DFT results

| Compound | System | Functional | Remark | C_Q (e²qQ/h) of ¹⁷O [MHz] |
|---|---|---|---|---|
| non-crystalline InGaZnO₄ formed by cooling at 3 kelvin per picosecond | O atom (bonded to 2 In, 1 Ga and 1 Zn at 1.85 to 2.38 Å), quenched structure 2, no defects | r²SCAN with semicore states | such values missed their lab check; a learned potential made the glass; the sign means little, as η is near 1 | 2.73 |